Computed values

KCr₃S₅ [C2/m] was studied in PBEsol+U (remark: not the ground state), where its largest atomic spin magnetic moment equals 3.281 Bohr magnetons.
Within DFT (PBEsol), CoNi2RuCu3 [Imm2] is found to have a net magnetization of 0.39 μB per atom.
Within hybrid DFT (HSE06), TiGeO₄ [Pmmm] is found to have a theoretical maximum bandgap in the neighbourhood of the Fermi energy of 3.190 eV and a theoretical HOMO-LUMO gap of 3.190 eV.
Within MACE-MPA-0 (machine-learned potential), Al₈C₂S₅O₃ [P1] is found to have a ΔH_f of -1.31 eV per atom.
Experimentally, undoped In2O3 (corundum (α), R-3c) has an optical gap of 3.7 eV. Within DFT (r2SCAN), a gold dopant on an indium site in rhombohedral In₂O₃ (Au doping level: 6.25%) (remark: doubtful) is found to have a theoretical maximum bandgap in the neighbourhood of the Fermi energy of 0.916 eV.
A niobium dopant on a strontium site in cubic perovskite SrFeO₃ (sublattice concentration 1/8) was studied in PBEsol+DMFT, where its maximum PM-phase persistent d-shell moment equals 4.188 Bohr magnetons and its maximum equal-time d-shell moment equals 4.290 Bohr magnetons.
A neutral In vacancy (site 2 of 4) in Au5Ag3In6Sn2 [Pmm2] (32-atom cell, from the pure elements) was studied in DFT (r2SCAN), where its E_f equals 0.92 eV.
RbLiWO4 [I-4] was studied in DFT (PBEsol), where its incompressibility equals 21 GPa.
the Na₂SrCoO₄(100) surface [I4̄] (thickness t = 8.5 Å) was studied in DFT (r2SCAN), where its surface energy per unit area equals 0.88 J m⁻².
Within DFT (PBEsol), the Li₂O(110) surface [P4₂/mnm] (thickness t = 9.1 Å) is found to have a surface energy per unit area of 0.73 J m⁻².
Within HSE06+D3(BJ), neutral antisite tantalum on the tin sublattice in TaSn₂Pt₂Se₁₀ [P3̄m1] (45-atom simulation cell) is found to have an average DOS within approximately ±0.4 eV of the Fermi level of 0.177 states/eV per atom.
Within DFT (PBEsol), the Sr₂ScO₃F(100) surface [P4/nmm] (thickness t = 6.0 Å) is found to have an ionization potential of 3.96 eV.
S substituting for Si (site 2 of 2) in FeSi2 [Cmce] (1 in 16) was studied in DFT (PBEsol) (remark: doubtful: the moment doesn't fit the electron count, so bands are partly filled on this k-mesh), where its total magnetic moment per cell equals 1.409 Bohr magnetons and its largest atomic spin magnetic moment equals 0.358 Bohr magnetons.
CaPS₃ [C2/m] was studied in DFT (LDA), where its ΔH_f equals -1.13 eV per atom.
The (10-10) surface of PbSnSSe [R-3m] (6.0 Å film) was studied in DFT (PBEsol), where its theoretical lowest direct band-gap energy E_dir equals 0.577 eV.
Within DFT (r2SCAN), a nanosheet of MoTlOCl₄ is found to have an electron affinity (EA) of 5.43 eV.
the rutile MgF₂(101) surface (thickness t = 12.8 Å) was studied in r²SCAN+D4, where its electron affinity (EA) equals 1.70 eV.
Ba₂CaB₂S₆ [C2/m] was studied in DFT (PBEsol) (remark: without LO-TO splitting), where its maximum zone-center phonon frequency (no LO-TO splitting) equals 840 cm^-1.
Within DFT (r2SCAN), a gallium dopant on a boron site (3-fold site) in TaMn₂B₄ [Immm] (sublattice concentration 1/20) (remark: doubtful) is found to have a substitution energy E_sub of 4.16 eV.
The (100) surface of TiAl3N4 [I4/mmm] (10.3 Å film) was studied in DFT (PBEsol), where its surface energy per unit area equals 1.50 J m⁻².
Within DFT (LDA), the Ni₈ZnSi₂(001) surface [Immm] (thickness t = 5.3 Å) is found to have an average DOS within approximately ±0.2 eV of the Fermi level of 1.147 states/eV per atom, a spin polarization ratio near the Fermi energy of -55.46 % and a largest atomic spin magnetic moment of 0.450 Bohr magnetons.
Within DFT (LDA), the CdAs₂(100) surface [P4₁2₁2] (thickness t = 8.4 Å) is found to have an electron affinity (EA) of 4.54 eV.
Cr3Si-type Mo₃Pt was studied in optB86b-vdW, where its average DOS within approximately ±0.4 eV of the Fermi level equals 1.015 states/eV per atom.
Within DFT (r2SCAN), a neutral Si vacancy (site 5 of 6) in Si2CGe [Pmm2] (48-atom cell) is found to have a largest displacement of a host atom of 1.925 Å.